Computed values

| Compound | Symmetry | System | Functional | E<sub>f</sub> [eV per atom] | measured |
|---|---|---|---|---|---|
| Ca2Mg3CdN4 | P3m1 | - | r²SCAN+rVV10 | -0.81 | - |
| K<sub>4</sub>Fe(CN)<sub>5</sub> | #8 | - | r2SCAN | -0.18 | - |
| MnPa<sub>2</sub>O<sub>6</sub> | #15 | - | r²SCAN+U | -3.57 | - |
| CrB<sub>2</sub>O<sub>4</sub> | #14 | - | r²SCAN+U | -2.38 | - |
| Ni<sub>5</sub>Rh<sub>4</sub>Pt | #88 | - | r2SCAN | -0.01 | - |
| 1T-HfSe<sub>2</sub> | #164 | - | r²SCAN+D3 | -1.55 | - |
| La<sub>3</sub>Rh<sub>5</sub>B<sub>3</sub> | #25 | - | r2SCAN | -0.69 | - |
| Mg<sub>2</sub>Ni<sub>3</sub>O<sub>5</sub> | #12 | - | r2SCAN | -1.88 | - |
| LiGe<sub>2</sub>N<sub>3</sub> | #44 | - | r2SCAN | -0.42 | - |
| Zn<sub>2</sub>Al<sub>2</sub>TaN<sub>5</sub> | #4 | - | r2SCAN | -1.06 | - |
| Hg4CdO5 | P1 | - | HSE06+D3 | -0.45 | - |
| Ba<sub>7</sub>Ga<sub>2</sub>Sb<sub>6</sub> | #146 | - | r2SCAN | -1.15 | - |
| SrN<sub>2</sub> | #139 | - | r2SCAN | -0.61 | - |
| BaSiO<sub>3</sub> | #82 | - | r2SCAN | -3.11 | BaSiO3 (amorphous): formation enthalpy -376 kcal/mol, or -3.26 eV/atom (298 K, glassy) |
| TlInTeSe | #69 | - | rev-vdW-DF2 | -0.42 | - |
| LiAuSn | #216 | - | r2SCAN | -0.41 | - |
| BaWIr<sub>5</sub>B<sub>2</sub> | #123 | - | PBE | -0.39 | - |
| KGaSe<sub>2</sub> | #140 | no spin | PBE | -0.94 | - |
| Cs<sub>2</sub>Rb<sub>5</sub>CuF<sub>9</sub> | #12 | - | r2SCAN | -2.68 | - |
| AsF3 | R3m | - | r²SCAN+D4 | -2.28 | - |
| W<sub>3</sub>B<sub>2</sub> | #127 | - | PBE | -0.27 | - |
| Rb<sub>2</sub>Na<sub>9</sub>LiO<sub>6</sub> | #115 | - | r2SCAN | -1.33 | - |
| LuAgZnTe<sub>3</sub> | #160 | - | r²SCAN+rVV10 | -0.81 | - |
| MnFeNbO<sub>6</sub> | #146 | - | r²SCAN+U | -2.19 | - |